Calculated properties

WNbS3Te (No. 156), +2.4% (0001) biaxial strain by DFT (LDA) => density of states within about 0.2 eV of the Fermi level 0.788 states/eV per atom
iron(III) sulfide (Fe2S3) (No. 167), +1.6% (0001) biaxial strain by DFT-PBE (remark: doubtful) => density of states within about 0.2 eV of the Fermi level 0.347 states/eV per atom, energy relative to the unstrained cell 5.645 meV/atom
HfNbGa4 (No. 47), cell parameters taken from HfVGa4 by DFT-PBE => density of states within about 0.2 eV of the Fermi level 0.437 states/eV per atom
Ti2WMoSi4 (No. 25), -1.5% (001) biaxial strain by DFT-r2SCAN => density of states within about 0.2 eV of the Fermi level 0.394 states/eV per atom
AgGaSSe, free-standing 2D crystal by PW91 => density of states within about 0.2 eV of the Fermi level 0.688 states/eV per atom
RuTaO4 (No. 65), P = 5 GPa by DFT-PBEsol => density of states within about 0.2 eV of the Fermi level 0.609 states/eV per atom, largest spin moment on one atom 0.000 μB
cubic Laves phase LuAl2 by DFT-PBEsol => density of states within about 0.2 eV of the Fermi level 0.584 states/eV per atom, shear modulus (Hill average) 67.64 GPa, Young's modulus (Hill average) 161.4 GPa, elastic constant C11 190.6 GPa, elastic constant C12 36.26 GPa, elastic constant C44 61.94 GPa
C54 titanium disilicide (No. 70) by DFT-PBE => density of states within about 0.2 eV of the Fermi level 0.366 states/eV per atom